Computed values

compound & space group & case & functional & remark & result \\
\hline
gas-phase reaction BCl2(SMe) → BCl2 + SMe & - & - & ωB97M-V//PBE0-D3(BJ) & not checked against measurements & DH_298 (bond dissociation enthalpy) 436.6 kJ/mol; free energy change ΔG for the reaction at 298 K, 1 bar 386 kJ/mol; free energy change ΔG for the reaction at 500 K, 1 bar 352 kJ/mol; free energy change ΔG for the reaction at 700 K, 1 bar 318 kJ/mol \\
amorphous mixed oxide of indium, gallium and zinc in the atomic proportions 3:1:1 & - & O atom (bonded to 2 In and 2 Zn; 3.61 Å from the defect) at an O vacancy holding two H (charge +2; as one H on metal and a hydroxyl; the missing O was bonded to 1 In and 3 Zn; nearest metals In at 2.0 Å, Zn at 2.1 Å, Zn at 2.3 Å, Zn at 2.8 Å and Zn at 3.1 Å) & LAK on r²SCAN geometries & such values missed their lab check; a learned potential made the glass & ¹⁷O C_Q -1.39 MHz \\
shorted metal-ferroelectric-metal structure of Pca2_1 HfO$_{2}$(001) with W-terminated WN(0001) as top and bottom electrodes & - & 8 cation layers thick, NiAs-type WN strained to match the film, abrupt interfaces, single domain, polarization referenced to cubic fluorite & r²SCAN+rVV10 & not checked against measurements; the electrode is strained by up to 6.7% & mid-film out-of-plane polarization as a fraction of the bulk value 107 % \\
Ca/Hf co-substituted wurtzite AlN with cation-site fractions of 8.33% Ca and 8.33% Hf & - & (0001) film, in-plane biaxial strain -1%, a single quasi-random Al$_{40}$Ca$_{4}$Hf$_{4}$N$_{48}$ configuration & r²SCAN+rVV10 & this method missed its lab check & electromechanical coupling factor kt² 7.0 % \\
amorphous In-Ga-O with In:Ga = 1:2 & - & O atom (bonded to 1 In and 2 Ga; 3.91 Å from the defect) at an O vacancy holding two H (charge +2; as one H on metal and a hydroxyl; the missing O was bonded to 4 Ga; nearest metals Ga at 1.8 Å, Ga at 2.0 Å, Ga at 2.2 Å, Ga at 2.2 Å and Ga at 3.3 Å) & r2SCAN & such values missed their lab check; a learned potential made the glass & ¹⁷O C_Q 4.99 MHz; electric field gradient asymmetry parameter 0.38 \\
alpha-calcium fluoride & - & vacancy-vacancy pair (V$_\text{Ca}$–V$_\text{F}$), net charge -1 e & r2SCAN & such values missed their lab check, which had only other elements & initial-state F 1s core-level binding energy shift relative to the pristine crystal for an atom 2.3 Å from the defect center -1.01 eV; initial-state F 1s core-level shift (CLS) in binding energy vs. pristine bulk, mean over 2 atoms 2.4 Å from the defect centre -1.02 eV; initial-state Ca 2p core-level shift (CLS) in binding energy vs. pristine bulk, mean over 3 atoms 3.1 Å from the defect centre -0.45 eV; initial-state F 1s core-level shift (CLS) in binding energy vs. pristine bulk, mean over 3 atoms 3.2 Å from the defect centre -1.25 eV; initial-state F 1s core-level shift (CLS) in binding energy vs. pristine bulk, mean over 3 atoms 3.3 Å from the defect centre -0.13 eV; initial-state F 1s core-level binding energy shift relative to the pristine crystal for an atom 3.8 Å from the defect center -1.30 eV \\
clean Si(001)-(2×1) surface & - & band of the umbrella of SiH3 bonded to Ge (one mode per cell) at the reacting site after the step SiH4(g) → SiH3* + H* (at neighbouring atoms of two dimers in one row (bare Ge and bare Ge)), supercell cross-section 2.4 nm² & r²SCAN+rVV10 & the product may have lower forms & harmonic vibrational frequency 850 1/cm; harmonic frequency with H replaced by D 629 1/cm \\
monoclinic hafnia & P2$_{1}$/c & Cu interstitial (Cu$_\text{i}$), spin state with total moment 1 μB for defect charge 0 and 0 μB for defect charge -1 & HSE06 & one charge is never the lowest (negative U); such values missed their lab check & reorganisation energy λ for q = 0, starting at the q = -1 equilibrium geometry 1.00 eV; S (q = 0, from the q = -1 geometry) 28; effective phonon frequency ħΩ for charge state 0 in the 0/-1 configuration coordinate diagram 29 meV; reorganisation energy λ for q = -1, starting at the q = 0 equilibrium geometry 0.94 eV; S (q = -1, from the q = 0 geometry) 25; effective phonon frequency ħΩ for charge state -1 in the 0/-1 configuration coordinate diagram 31 meV \\